Q: What does hybrid DFT (HSE06) give for Al3Cu6MoTa2 (space group Cmmm, #65)?
A: The V/N is 14 Å³/atom.

Task: estimate the PET-MAD-S 1.6+D3(BJ) (machine-learned potential) result for AlCdGaSe3Te (space group P1, #1) (under biaxial strain of +3% in the (100) plane).
Answer: V/N 28 Å³/atom

Q: What does r2SCAN+rVV10 give for GeNiPd (space group P4/nmm, #129) (-1% [001] uniaxial strain)?
A: The V/N is 13 Å³/atom.

Task: estimate the r2SCAN-L result for Be4S3O (space group P-43m).
Answer: V/N 12 Å³/atom